Formula, Case, Method, Remark, Result
bond scission of adsorbed BCl₂ that gives BCl* and Cl* on iridium (111), -, rev-vdW-DF2, not checked against measurements, reaction energy (each species adsorbed separately) -0.73 eV
OH-terminated a-MoO₃ (4.1 OH/nm²) as a model for molybdenum native oxide, "reaction O-H* + MoCl5 → O-MoCl4* + HCl at a full inhibitor layer of 3-hexyne (bound by hexyne + H* → C6H11*; 2.7 per nm²), 1.46 nm² supercell", HSE06-D3(BJ)//r2SCAN+rVV10, not checked against measurements; one patch of a glass that a learned potential made; the separated products may be too high, reaction energy (from the separated reactants to the separated products) 0.19 eV
amorphous HfO₂ with 6.7 OH per 100 Å² of surface, "reaction [C4H9S]* + Hf(OtBu)4 → OtBu* + [C4H9S]Hf(OtBu)3 (Hf(OtBu)4 = tetrakis(tert-butoxo)hafnium) at a full inhibitor layer of butanethiol (bound by BuSH + OH* → C4H9S* + H2O; 3.3 per nm²), less one molecule per cell,, 1.19 nm² supercell", ωB97M-V//r2SCAN+rVV10, not checked against measurements; one patch of a glass that a learned potential made, reaction energy (from the separated reactants to the separated products) 1.34 eV
the reaction cyclo[CH(SiCl2)CHCHCHCH]* → cyclo[CH(SiCl)CHCHCHCH]* + Cl* on Si-terminated IrSi(011) (axes b < a < c), -, RPBE//rev-vdW-DF2, not checked against measurements, reaction energy (each species adsorbed separately) -0.17 eV
"(001)-(2×1) surface of Si₀.₂₅Ge₀.₇₅, hydrogen-terminated away from the reaction site", "reaction Ge2H6(g) → GeH3* + GeH3* (dissociative adsorption) at the two atoms of one dimer (bare Si and bare Si), 2.51 nm² surface cell", HSE06-D3(BJ)//r2SCAN+rVV10, not checked against measurements; one random arrangement of the alloy; other bonds change too; the product isn't quite the equation's, reaction energy (from the separated reactants to the product) -1.47 eV
SiBrI₂_ads → SiI₂_ads + Br_ads on silicon-terminated TaSi₂(101̄2), -, r2SCAN+rVV10//rev-vdW-DF2, not checked against measurements, reaction energy (each species adsorbed separately) -0.42 eV
ligand-loss step on Al/Rh-terminated RhAl(110) (Rh(CH₃C(O)CC(CH₃)O)(CO)₂* → Rh(CO)₂* + CH₃C(O)CC(CH₃)O*), -, r2SCAN+rVV10//rev-vdW-DF2, this method puts whole depositions too far uphill, reaction energy (each species adsorbed separately) -0.61 eV
methylated silica glass (SiCOH) with three Si atoms for every two methyl groups (simulation cell Si₂₇C₁₈O₄₅H₅₄), "reaction Si-O + NH3 → Si-NH2 + H-O of one molecule with one Si-O bond, scission of one 1.64 Å bond chosen for its low-lying transition state, with 3 O and 1 C around the attacked silicon and 2 Si subtending 130° at the leaving oxygen", rev-vdW-DF2 on r2SCAN+rVV10 geometries, the same calculation in r2SCAN+rVV10 missed its lab check on reaction energies; the glass is a bond-switching model, "reaction energy (from the free gas and the empty glass, negative if favourable) 0.21 eV"
hydrogenated amorphous silicon carbon nitride (SiCN:H) with 39 at.% H (model composition Si₃₆N₂₂C₂₈H₅₄), "reaction Si-H + H2 → Si-H + H2 of one molecule with one Si-H bond, attack at Si bearing 1 H and 3 N, leaving H attached to 1 Si, at one 1.46 Å bond selected for a low-energy product", r2SCAN+rVV10, "this method missed its lab check on reaction energies; the glass is a bond-switching model; an exchange, so it measures only a rearrangement of the glass", "reaction energy (from the free gas and the empty glass, with the by-product removed to the gas, negative if favourable) -0.41 eV"
Al(CH₃CH(CH₂)CH₃)3Br* + ScBr₂* → Al(CH₃CH(CH₂)CH₃)2Br* + Sc(CH₃CH(CH₂)CH₃)Br₂* on the Al/Sc-terminated Al₃Sc(111) surface, -, rev-vdW-DF2, this method puts whole depositions too far uphill, reaction energy (each species adsorbed separately) -0.78 eV
reaction Ti(N(CH3)2)* + H* → Ti* + HN(CH3)2* on Si-terminated C54-TiSi2(111), -, r2SCAN+rVV10//rev-vdW-DF2, this method puts whole depositions too far uphill, reaction energy (each species adsorbed separately) 0.62 eV
elementary step N₂* → 2N* on the Mo(110) surface, -, r2SCAN+rVV10//rev-vdW-DF2, not checked against measurements, reaction energy (each species adsorbed separately) -2.10 eV
H/Si(001)-(2×1), "reaction H* + H* → H2(g) (recombinative desorption) at facing atoms of two dimer rows (Ge-H and Ge-H), 2.36 nm² surface cell", r2SCAN+rVV10, not checked against measurements, reaction energy (to the separated products) 1.77 eV
CHC_ads → C2_ads + H_ads on silicon-terminated NbSi₂(101̄2), -, optB88-vdW//rev-vdW-DF2, not checked against measurements, reaction energy (each species adsorbed separately) 0.74 eV
bond scission in SiF₄* giving SiF₃* + F* on Si-terminated tetragonal MoSi₂(112) after adsorption of an additional 7.3 Si atoms nm⁻², surface cell area 1.24 nm², rev-vdW-DF2, not checked against measurements; the surface itself rearranges; the layer rearranges into a lower form than its reference; the search may have missed a lower arrangement of the layer, reaction energy (each species adsorbed separately) -0.61 eV
the reaction CH3CC* → CH2CC* + H* on Si-terminated MnP-type RhSi(011) (axes b < a < c), -, r2SCAN+rVV10//rev-vdW-DF2, not checked against measurements, reaction energy (each species adsorbed separately) 0.73 eV
OSiO(ads) → SiO(ads) + O(ads) on Ni-terminated δ-Ni₂Si(100) (axes b < a < c), -, optB88-vdW//rev-vdW-DF2, not checked against measurements, reaction energy (each species adsorbed separately) 0.43 eV
Al(N(CH₃)₂)_ads → Al_ads + N(CH₃)₂_ads on Al₃Ti(110) (Al termination), -, optB88-vdW//rev-vdW-DF2, this method puts whole depositions too far uphill, reaction energy (each species adsorbed separately) -0.19 eV
"methylated amorphous SiO2 (a model of SiOCH), with 2.8 Si-CH3 and 1.4 OH per nm²", "reaction C8H18O3P* + H2 → OctPO3H2 + H* at a full inhibitor layer of octylphosphonic acid (bound by OctPO3H2 + OH* → PC8H18O3* + H2O; 0.7 per nm²), 1.45 nm² cell", optB88-vdW//r2SCAN+rVV10, r2SCAN+rVV10 missed its lab check on layers' densities and losses; one patch of a glass that a learned potential made; the slab may have a lower form, reaction energy (from the separated reactants to the adsorbed products) 0.91 eV; reaction energy (from the separated reactants to the separated products) 1.95 eV; desorption energy of the gaseous product 1.04 eV
the reaction H2O* + Cl* → HCl* + OH* on Si-terminated PtSi(011) (axes b < a < c), -, r2SCAN+rVV10//rev-vdW-DF2, not checked against measurements, reaction energy (each species adsorbed separately) 0.48 eV
elementary step SiI₂N(C(CH₃)(NCH(CH₃)₂))(CH(CH₃)₂)* → SiIN(C(CH₃)(NCH(CH₃)₂))(CH(CH₃)₂)* + I* over CoSi₂(111) with Si termination, -, rev-vdW-DF2, not checked against measurements, reaction energy (each species adsorbed separately) -0.61 eV
amorphous Si2N2O, "reaction Si-O + HF → Si-F + H-O of one molecule with one Si-O bond, at one 1.62 Å bond picked for a low transition state, with the attacked Si bonded to 2 O and 2 N, and the leaving O to 2 Si at an angle of 94° to the bond", rev-vdW-DF2 on r2SCAN+rVV10 geometries, the same calculation in r2SCAN+rVV10 missed its lab check on reaction energies; a learned potential made the glass; other bonds change too; the molecule splits at another bond first; the attacked bond doesn't fully break, "reaction energy (from the free gas and the empty glass, negative if favourable) -0.74 eV"
reaction Ti(N(CH3)2)N* → Ti(N(CH3)2)* + N* on N/Ti-terminated TiN(100), -, r2SCAN+rVV10//rev-vdW-DF2, this method puts whole depositions too far uphill, reaction energy (each species adsorbed separately) 3.13 eV
the reaction SiF(CH3)3* → SiF(CH3)2* + CH3* on Ru(0001), -, r2SCAN+rVV10//rev-vdW-DF2, not checked against measurements, reaction energy (each species adsorbed separately) -1.04 eV